Simulation summary

crystal, space group, method, result
palladium silver antimonide (Pd3AgSb8), "R-3, no. 148", r2SCAN, imaginary part of the interband dielectric function at 0.5 eV 55; imaginary part of the interband dielectric function at 0.75 eV 35; imaginary part of the interband dielectric function at 1 eV 46; imaginary part of the interband dielectric function at 1.25 eV 47; imaginary part of the interband dielectric function at 1.5 eV 42; imaginary part of the interband dielectric function at 2 eV 32
CaScGa3 intermetallic, "Cmcm, no. 63", r2SCAN, imaginary part of the interband dielectric function at 3 eV 12; imaginary part of the interband dielectric function at 5 eV 8.2
ScMgPt2 intermetallic, "Fm-3m, no. 225", r2SCAN, imaginary part of the interband dielectric function at 3 eV 5.8; imaginary part of the interband dielectric function at 5 eV 8.8
copper gold germanide (Cu2AuGe4), "C2/m, no. 12", r2SCAN, imaginary part of the interband dielectric function at 3 eV 10; imaginary part of the interband dielectric function at 5 eV 6.1
Th2Co2Au intermetallic, "Cmmm, no. 65", r2SCAN, imaginary part of the interband dielectric function at 0.5 eV 72; imaginary part of the interband dielectric function at 0.75 eV 49; imaginary part of the interband dielectric function at 1 eV 37; imaginary part of the interband dielectric function at 1.25 eV 32; imaginary part of the interband dielectric function at 1.5 eV 30; imaginary part of the interband dielectric function at 2 eV 27
SrMgCuSn2 intermetallic, "I-4m2, no. 119", r2SCAN, imaginary part of the interband dielectric function at 3 eV 11; imaginary part of the interband dielectric function at 5 eV 6.1
Ni7AlP2, I4/mmm, r2SCAN, imaginary part of the interband dielectric function at 3 eV 9.4; imaginary part of the interband dielectric function at 5 eV 5.8
Hf5Si3, I4/mcm, r2SCAN, imaginary part of the interband dielectric function at 0.5 eV 97; imaginary part of the interband dielectric function at 0.75 eV 41; imaginary part of the interband dielectric function at 1 eV 25; imaginary part of the interband dielectric function at 1.25 eV 22; imaginary part of the interband dielectric function at 1.5 eV 16; imaginary part of the interband dielectric function at 2 eV 16